Simulation summary

| formula | symmetry | theory | result |
|---|---|---|---|
| orthorhombic Ga2SiSe | No. 25 | GGA-PBEsol | cell volume per atom 23 Å³/atom |
| C7H10NO5P | P-1 | optB86b-vdW | calculated lowest direct bandgap 3.624 eV |